Calculated properties

Compound  Case  Method  Remark  O 1s binding energy shift in the initial-state approximation, relative to the O mean in the pristine film [eV]  Defect-induced initial-state shift in the O 1s binding energy of the same atom [eV]
InGaZnO$_4$ in the amorphous state  O atom (bonded to 1 In and 3 Zn; 2.76 Å from the defect) at interstitial H (charge +1; as a hydroxyl; nearest metals Zn at 2.4 Å, Zn at 2.5 Å, Zn at 2.6 Å, In at 2.7 Å and Zn at 2.9 Å)  r2SCAN  not checked against measurements; a learned potential made the glass; includes a lasting rearrangement of the glass; without the cell's charged background, about 0.2 eV higher per unit of positive charge; with the core hole its sign may differ  -0.07  -0.09